Crystal  Theory  Remark  Result
amorphous silicon-hydrogen (70 at.% Si and 30 at.% H, density 1.919 g/cm³)  r²SCAN+rVV10  a learned potential made the glass  harmonic heat capacity (100 K) 0.325 J/(g K); harmonic heat capacity (150 K) 0.505 J/(g K); harmonic heat capacity (200 K) 0.652 J/(g K); harmonic heat capacity (250 K) 0.762 J/(g K); harmonic heat capacity (300 K) 0.843 J/(g K); harmonic heat capacity (400 K) 0.948 J/(g K)
a-Si₀.₅₈Ca₀.₁₆Ti₀.₁₅Al₀.₁₁O₁.₇₈₅  r²SCAN+rVV10  a learned potential made the glass  harmonic heat capacity (100 K) 0.268 J/(g K); harmonic heat capacity (150 K) 0.419 J/(g K); harmonic heat capacity (200 K) 0.542 J/(g K); harmonic heat capacity (250 K) 0.643 J/(g K); harmonic heat capacity (300 K) 0.725 J/(g K); harmonic heat capacity (400 K) 0.845 J/(g K)
a-Sb₀.₃₅Te₀.₂₇Se₀.₃₈  r²SCAN+rVV10  a learned potential made the glass  harmonic heat capacity (500 K) 0.230 J/(g K); harmonic heat capacity (600 K) 0.231 J/(g K)
a-Hf₀.₅₁Zr₀.₂₉Lu₀.₁₂Ti₀.₀₈O₁.₉₄  r²SCAN+rVV10  a learned potential made the glass  harmonic heat capacity (500 K) 0.379 J/(g K); harmonic heat capacity (600 K) 0.392 J/(g K)
amorphous Hf66Nb34 oxide  r²SCAN+rVV10  a learned potential made the glass  harmonic heat capacity (500 K) 0.381 J/(g K); harmonic heat capacity (600 K) 0.394 J/(g K)
a-In₀.₁₄Ga₀.₀₈Te₀.₇₃Se₀.₀₅  r²SCAN+rVV10  a learned potential made the glass  harmonic heat capacity (500 K) 0.208 J/(g K); harmonic heat capacity (600 K) 0.209 J/(g K)
a-Ge₀.₂₃Si₀.₃₇Te₀.₄  r²SCAN+rVV10  a learned potential made the glass  harmonic heat capacity (100 K) 0.192 J/(g K); harmonic heat capacity (150 K) 0.236 J/(g K); harmonic heat capacity (200 K) 0.263 J/(g K); harmonic heat capacity (250 K) 0.280 J/(g K); harmonic heat capacity (300 K) 0.290 J/(g K); harmonic heat capacity (400 K) 0.302 J/(g K)
a-Ge₀.₂₆Se₀.₇₄  r²SCAN+rVV10  a learned potential made the glass  harmonic heat capacity (500 K) 0.316 J/(g K); harmonic heat capacity (600 K) 0.318 J/(g K)
a-Si–N (65 at.% Si and 35 at.% N, density 2.403 g/cm³)  r²SCAN+rVV10  a learned potential made the glass  harmonic heat capacity (500 K) 0.909 J/(g K); harmonic heat capacity (600 K) 0.953 J/(g K)
a-Sn₀.₀₅Ge₀.₂₂Sb₀.₁₄Se₀.₅₉  r²SCAN+rVV10  a learned potential made the glass  harmonic heat capacity (500 K) 0.287 J/(g K); harmonic heat capacity (600 K) 0.288 J/(g K)
a-Si₀.₅₆Al₀.₃B₀.₁₄O₁.₇₈  r²SCAN+rVV10  a learned potential made the glass  harmonic heat capacity (500 K) 1.01 J/(g K); harmonic heat capacity (600 K) 1.07 J/(g K)
a-Ti₀.₈₆La₀.₁₄O₁.₉₃  r²SCAN+rVV10  a learned potential made the glass  harmonic heat capacity (100 K) 0.221 J/(g K); harmonic heat capacity (150 K) 0.352 J/(g K); harmonic heat capacity (200 K) 0.456 J/(g K); harmonic heat capacity (250 K) 0.534 J/(g K); harmonic heat capacity (300 K) 0.592 J/(g K); harmonic heat capacity (400 K) 0.666 J/(g K)